First-principles data

Compound	Theory	Remark	Adsorption energy from the free atom (negative if bound) [eV]
a single W adatom on Cu(111) with Ru in a quarter of its top layer	GGA-PBEsol	the same calculation in r2SCAN+rVV10 missed its lab check on metal adatoms; the adatom is metastable, as it's lower once it enters or rearranges the surface; the added element's arrangement is assumed	-5.820